Simulation summary

* clean (001)-oriented C54 TiSi2 surface, surface Ti atom (bonded to 8 Si, and to Cl of the adsorbate; 0.1 Å above the adsorbate-free surface's top heavy atom; one of 2 alike) beside intact adsorbed TaCl5, coverage 0.64 per nm²: PBEsol ΔSCF on r2SCAN+rVV10 geometries (remark: its lab check passed, but had no case like this; the thin slab distorts; the surface is metastable, as it has a lower form; at best metastable, as a reacted form is lower) ΔBE(Ti 2p3/2) vs. the substrate peak 0.65 eV